Simulation summary

Q: What does r2SCAN give for an In atom (neighbours O at 2.07, 2.07, 2.12, 2.20 and 2.26 Å; nearest metal Zn at 2.78 Å; 2.59 Å from the defect) at an O vacancy (charge +1; the missing O was bonded to 2 In, 1 Ga and 1 Zn; nearest metals Ga at 2.1 Å, In at 2.1 Å, Zn at 2.6 Å, In at 2.6 Å and Zn at 3.5 Å) in underdense amorphous InGaZnO4 of density 4.75 g/cm³ (remark: a learned potential made the glass; this form is never the stable one in HSE06)?
A: The net s spin on the atom (in its PAW sphere) is 0.003 electrons, the net p spin on the atom (in its PAW sphere) is 0.000 electrons and the net d spin on the atom (in its PAW sphere) is 0.001 electrons.